DFT results

1. AuCu2NiSn2(100) (space group C2/m, no. 12), 13.0 Å thin film: HSE03 calculated band gap 0.0 eV